calcium metagermanate perovskite [Pnma, no. 62], Se-on-Ge substitution, 1 out of 8 / DD-RSH-CAM / theoretical largest eigenvalue gap in the neighborhood of the Fermi level 4.668 eV / theoretical E_LUMO − E_HOMO 4.668 eV
CsCl-type thorium monoselenide, (110) surface, 10.2 Å slab / HSEsol / near-Fermi-level density of states (DOS, window half-width ≈ 0.2 eV) 0.776 states/eV per atom
BaAl2S4 [I422], (100) surface, 15.3 Å film / PBEsol / E_vac − E_CBM 2.69 eV
Sc5Ir4In [P4/mmm, no. 123], (110) surface, 8.8 Å slab / vdW-DF-cx / work function φ 3.43 eV
IrRhZnAl [F-43m] / optB88-vdW / formation energy from the elements -0.66 eV atom⁻¹
CdZn2S2Se [P63mc, no. 186], (10-10) surface, 6.8 Å slab / PBEsol / E_vac − E_CBM 4.01 eV
Nb2WSi3Ge3 [C2] / PBEsol / bulk modulus B 185 GPa
CoNi2Cu [R-3m, no. 166], (11-20) surface, 6.2 Å slab / BEEF-vdW / work function φ 4.66 eV